Computed values

[r2SCAN meta-GGA] Li2AgGa2 (R-3m), (01-12) surface: vacuum work function = 3.50 eV
[r2SCAN+U+rVV10] CsTlMnCl4 (cesium thallium manganese chloride) (P2_1/m, no. 11): net magnetic moment μ = 0.00 μB/atom
[r2SCAN+rVV10] HgCu2SiTeS3 (Cm, no. 8): shear modulus = 26 GPa, Young's modulus E = 70 GPa
[r2SCAN+U] Mg2FeNb2O8 (C2/c): r2SCAN+U BTE phonon MFP at 50% thermal conductivity accumulation at 300 K = 21.5 nm, four-phonon contribution to the total scattering rate of heat-carrying phonons at 300 K (BTE, r2SCAN+U) = 5.0 %